Simulation summary

Formula, Symmetry, Case, Method, Result, observed
Co2NiSi6, No. 139, "biaxially strained by +2.4% in the (001) plane, cell otherwise fixed", LDA, density of electronic states g(E) within roughly 0.2 eV on either side of the Fermi level 0.287 states/eV per atom, -
ScBCO, -, sheet, PBEsol, theoretical Eg^dir 0.406 eV, -
Se4SnZr, No. 164, -, PBE0, theoretical bandgap energy 1.64 eV, -
Se5TaV, No. 107, at 1 GPa, PBEsol, a-axis length 6.562 Å; cell length c 11.51 Å; D_calc 4.199 g cm⁻³; average nearest-neighbor distance 2.316 Å; distance from tantalum to the closest atom in its first coordination shell 2.345 Å; first-shell Ta bond distance (max.) 2.444 Å, -
AlGa2O6Sc, No. 146, -, PBE, incompressibility 194 GPa, -
C2VW, No. 25, under biaxial strain of +2% in the (001) plane, PBEsol, cell volume per atom 10.0 A^3/atom, -
Pt3Si4Ti, No. 6, under biaxial strain of -2.25% in the (001) plane, PBEsol, energy relative to the unstrained structure 12.48 meV atom⁻¹; avg. in-plane stress (+ = tension) -6.032 GPa, -
InLi2Sb, No. 123, -, PBEsol, density of electronic states g(E) within roughly 0.2 eV on either side of the Fermi level 0.287 states/eV per atom; average Fermi velocity 10.34 10⁵ m/s, -
Pt2Si (diplatinum silicide), No. 194, at 20 GPa, r²SCAN, D_calc 16.97 g cm⁻³; average Pt-site bond length (first coordination sphere) 2.719 Å, Pt2Si (I4/mmm) at ambient pressure: density 16.268 g/cm³ (X-ray)
Ba2Hf3O9Sr, No. 65, -, PBEsol, cell volume per atom 14.1 A^3/atom, -
Si5Sn3, No. 215, same cell size and shape as Si5Ge3, PBE, theoretical bandgap energy 0.40 eV, -
alpha-molybdenum ditelluride, -, under biaxial strain of -2% in the (0001) plane, rev-vdW-DF2, lowest zone-centre optic mode frequency (negative when imaginary) 25.20 cm⁻¹, -